First-principles data

At the LDA level, a RhGe(112̄0) slab (P6₃mc, hexagonal) (5.6 Å thick film) shows a mean density of states in a window of roughly ±0.4 eV centred on EF of 0.765 states/eV per atom.

According to r2SCAN+rVV10, YScTa₂Ga₄As₄ (C222, orthorhombic) has a mean density of states in a window of roughly ±0.4 eV centred on EF of 0.401 states/eV per atom.

At the PBE level, RbBi2 (I41/amd) shows a mean density of states in a window of roughly ±0.4 eV centred on EF of 0.579 states/eV per atom.

At the r²SCAN level, the point defect Zr_Ti (site 3 of 3) in Ti₃Ta₅C₄ (P3m1, trigonal) (doped with 16.7% zirconium) shows a mean density of states in a window of roughly ±0.4 eV centred on EF of 0.583 states/eV per atom.

At the PBE level, Mo5B6 (Cmmm) shows a mean density of states in a window of roughly ±0.4 eV centred on EF of 0.413 states/eV per atom.

According to PBEsol, the point defect Ag_Ru in LaRu₂P₂ (I4/mmm, tetragonal) (doped with 25% silver) has a mean density of states in a window of roughly ±0.4 eV centred on EF of 0.679 states/eV per atom.

According to LDA, TiTaSi4 (P21/m) has a mean density of states in a window of roughly ±0.4 eV centred on EF of 0.409 states/eV per atom.

According to LDA, the point defect O_N (site 2 of 2) in TaNbN (P31m, trigonal) (on 1 of 9 sublattice sites) has a mean density of states in a window of roughly ±0.4 eV centred on EF of 0.441 states/eV per atom.